DFT results

Within r²SCAN with HSE06 band edges, a F<sub>Se</sub> center in tetragonal Mg<sub>2</sub>Zn<sub>3</sub>SeS<sub>4</sub> (No. 119) is found to have a no. of unpaired electrons for defect charge +1 of 0.00, a no. of unpaired electrons for defect charge 0 of 1 and a no. of unpaired electrons for defect charge -1 of 0.00.

The (0001) surface of Ag3Co(CN)6 (P-31m) (ending in half a plane of Ag over 3 N) was studied in r²SCAN, where its surface energy γ equals 0.37 J m-2.